NH2-terminated α-cristobalite SiO2(101) (4.9 NH2/nm²), MoOCl4 adsorbed, lateral cell area: 1.63 nm² by transition-state theory on rev-vdW-DF2//r2SCAN+rVV10 (remark: not checked against measurements; the slab has a lower form; the surface is metastable, as it has a lower form) → Arrhenius parameter Ea of molecular desorption at 250 °C 0.96 eV, log10 k_des (k_des in s⁻¹) for desorption of the intact molecule at 150 °C 6.1, log10 k_des (k_des in s⁻¹) for desorption of the intact molecule at 250 °C 8.3, log10 k_des (k_des in s⁻¹) for desorption of the intact molecule at 350 °C 9.8, log10 k_des (k_des in s⁻¹) for desorption of the intact molecule at 450 °C 10.9
clean W(110), dimethylbis(methylcyclopentadienyl)hafnium adsorbed on a full inhibitor layer of bis(dimethylamino)dimethylsilane (bound by SiMe2(NMe2)2 → SiC4H12N* + C2H6N*; 1.3 per nm²), lateral cell area: 1.48 nm² by transition-state theory on rev-vdW-DF2//r2SCAN+rVV10 (remark: not checked against measurements; with estimated vibrations) → log10 k_des (k_des in s⁻¹) for desorption of the intact molecule at 150 °C 12.8